formula & symmetry & theory & result & measured \\
\hline
BaAl$_2$O$_4$ & R3 & r2SCAN & density ρ 3.80 g/cm3; ΔE vs. competing phases 64 meV/atom; E$_{coh}$ 6.20 eV per atom & BaAl2O4 (P63): density 3.99 g/cm³ \\
SrSnSb$_2$ & P4/mmm & r²SCAN+rVV10 & density ρ 6.52 g/cm3; ΔE vs. competing phases 151 meV/atom; E$_{coh}$ 3.23 eV per atom; density of states at the Fermi energy 0.52 per eV per atom & - \\
Ca2Tl2N & P-3m1 & r²SCAN+rVV10 & density ρ 7.21 g/cm3; ΔE vs. competing phases -33 meV/atom; E$_{coh}$ 3.48 eV per atom; density of states at the Fermi energy 0.30 per eV per atom & - \\
Pr$_6$O$_8$Se & P$\bar{3}$1m & r2SCAN & density ρ 6.62 g/cm3; ΔE vs. competing phases 93 meV/atom & - \\